Computed values

[LDA+SOC] cubic Ba2FePbO6 (space group #225) (remark: not the ground state): density of states within about 0.2 eV of the Fermi level = 0.246 states/eV per atom, largest spin moment on one atom = 2.533 μB, largest orbital moment on one atom, in size = 0.020 μB
[r2SCAN meta-GGA] monoclinic Ru4NiSi5 (space group #12): lowest optical phonon at the zone centre (negative if imaginary) = 77.14 cm⁻¹
[HSE06 hybrid DFT] rhombohedral Co3Pt2Ni3 (space group #166) (remark: doubtful: the cell isn't fully relaxed): energy of formation = -0.24 eV per atom
[r2SCAN meta-GGA] orthorhombic Rb2SnSb2 (space group #72): transverse speed of sound in a polycrystal = 1.223 km/s, elastic Debye temperature = 115.7 K
[HSE06 hybrid DFT] tetragonal Lu5Se4P (space group #139): calculated band gap = 0.00 eV
[DFT (PBEsol)] trigonal Hf4FeAl2O (space group #164): net moment = 0.02 μB per atom
[BLYP+D3(BJ)] triclinic CsB3S5 (space group #1) (remark: doubtful: it includes the strain energy of another functional's geometry): energy of formation = -0.95 eV per atom
[PET-OMat-S (machine-learned potential)] Mn2Cd5Ga (space group Pbam): bulk modulus = 55 GPa
[HSE06 hybrid DFT] orthorhombic AuAg4In (space group #65): density of states within about 0.2 eV of the Fermi level = 0.248 states/eV per atom
[HSE06 hybrid DFT] orthorhombic Ni2Ag3 (space group #71), on the lattice of Ni2Cu3: calculated band gap = 0.00 eV
[DFT (PBEsol)] D019 MoCo3, -3% uniaxial strain along [1-100], other dimensions held: mean distance to the nearest neighbour = 2.412 Å, shortest distance from Mo to its first shell of neighbours = 2.463 Å, longest distance from Mo to its first shell of neighbours = 2.520 Å
[vdW-DF-C09] monoclinic La2Bi4O9 (space group #5): calculated smallest direct gap = 1.831 eV